HSE06 gives TiS3 [P21/m] a calculated monolayer band gap of 1.12 eV.